- NiCu$_5$Pt in P1: r2SCAN+rVV10 (remark: doubtful: it includes the strain energy of another functional's geometry) mixing enthalpy with respect to R-3 PtNi$_6$ and R-3 PtCu$_6$ 16.36 meV/atom
- Al$_2$GaBAs$_4$ in Pmm2, V$_{\mathrm{B}}$ (q = 0), 64-site supercell: r²SCAN calculated max. energy gap near E$_F$ 0.913 eV, calculated gap between the highest occupied and lowest unoccupied levels 0.000 eV
- AgZnInTe3 in Cm: HSE06 shortest interatomic contact 2.627 Å
- CoCr$_2$B$_2$ in P4/mbm: SevenNet-l3i5 (machine-learned potential) (remark: without LO-TO splitting) highest optical phonon frequency at Γ 628 cm^-1
- Sn$_2$HgCdCu$_4$Te$_8$ in Amm2: HSEsol (remark: doubtful: it includes the strain energy of another functional's geometry) mixing enthalpy with respect to I-42m Cu$_2$CdSnTe$_4$ and I-42m Cu$_2$HgSnTe$_4$ -0.072 meV/atom
- AlInPSb in P2$_1$/m: HSE12+SOC density of states within about 0.2 eV of the Fermi energy 0.229 states/eV per atom
- In$_3$Pd$_2$ in P-3m1, Hf$_{\mathrm{Pd}}$, substitution level 1/12: r²SCAN length of lattice vector a 4.605 Å, c-axis lattice parameter 5.571 Å, average nearest-neighbor distance at the 11-coordinate dopant site 2.949 Å, relative change in mean atomic volume 2.542 %
- (11-20) CrLiSe$_2$ surface in P-3m1, 10.9 Å thick film: MS0 valence band maximum below the vacuum level 5.41 eV